Within DFT-r2SCAN, monoclinic SrW2O6 [C2/m] is found to have a computed band gap of 1.65 eV.
Within DFT-HSE06, a (11-20) slab of rhombohedral Zr2AlN [R-3m] (9.6 Å slab) (remark: doubtful: it includes the strain energy of another functional's geometry) is found to have a surface energy of 1.93 J/m².
Within DFT-PBEsol, TiCo2Al2 [R3m] is found to have a bulk modulus of 142 GPa.
The neutral Cs vacancy in orthorhombic CsCuS [Cmcm] (36 atoms per supercell) was studied in DFT-r2SCAN (remark: doubtful), where its net spin moment of the cell equals 1 μB.